Computed values

Formula & Space group & Case & Functional & Remark & Result \\
\hline
Ti10Si3Sb3 & P-62m & - & DFT-r2SCAN & - & E_f -0.64 eV per atom \\
ordered RhGe₀.₅Si₀.₅ & Pmn2₁, No. 31 & - & DFT-r2SCAN & - & interband contribution to ε2 at 0.5 eV 24; interband contribution to ε2 at 0.75 eV 9.5; interband contribution to ε2 at 1 eV 7.0; interband contribution to ε2 at 1.25 eV 7.9; interband contribution to ε2 at 1.5 eV 8.9; interband contribution to ε2 at 2 eV 16 \\
Ag2Ga3Sn & Cmcm & 119Sn Mössbauer spectrum & DFT-r2SCAN & - & isomer shift (IS) at the Sn site relative to CaSnO₃ or SnO₂ 2.55 mm/s; tin quadrupole splitting Δ 0.75 mm/s; main component Vzz of the EFG tensor at Sn -9.04 ×10²¹ V/m²; EFG asymmetry (Sn) 0.09 \\
BaLa₅In₆ & P2/m, No. 10 & - & DFT-r2SCAN & metallic, and in good metals electrons carry most of the heat & B/G 2.10; compressional wave velocity 3.15 km/s; speed of sound (transverse waves) 1.70 km/s; average speed of sound 1.90 km/s; characteristic Debye temperature Θ 179 K; minimal lattice thermal conductivity (k_min) 0.36 W m⁻¹ K⁻¹ \\
HfTa₂NbC₄ & P2/m, No. 10 & - & DFT-r2SCAN & - & NN Ta–C separation 2.23 Å; NN Nb–C separation 2.27 Å; NN Hf–C separation 2.28 Å \\
Ca₂Al₇ & R3̄m, No. 166 & - & DFT-r2SCAN & - & lightness (L*) 86; CIELAB a* (+ red, − green) 0.00; CIELAB yellow-blue coordinate b* 0.00; chroma C* 0.00 \\
SrSbAs & P2₁/m, No. 11 & - & r2SCAN+rVV10 & - & elastic stiffness C46 2.7 GPa \\
Sr₂PdZn₇ & P4̄m2, No. 115 & - & DFT-r2SCAN & - & unscreened free-electron (Drude) plasma energy 5.36 eV; lowest of the three principal unscreened plasma energies 4.34 eV; lowest plasmon energy ħω_pl 10.68 eV; localized surface plasmon resonance quality factor −ε1/ε2 at 633 nm 1.3; solar-weighted absorptance of an optically thick sample 25 %; fraction of daylight transmitted by a 10-nm-thick film 35 % \\